First-principles data

When a P atom occupying an O lattice site (PO) in InGaZnO4 (IGZO) in #10 (Ga and Zn ordered in rows, charge +1, on the O site with 2 Ga at 1.90 Å and 2 Zn at 1.99 to 2.34 Å, atom: Ga with 4 O at 1.87 to 2.31 Å and 1 P at 2.28 Å, 2.3 Å from the defect) is calculated with PBEsol ΔSCF on r2SCAN geometries (remark: such values missed their lab check, which had only other elements), the Ga 2p BE shift vs. pristine crystal is -0.06 eV.